{"formula": "Ba1 Cu4 Pt2", "sg": "I4/mmm", "xc": "SCAN", "ΔE_f [eV/atom]": -0.22}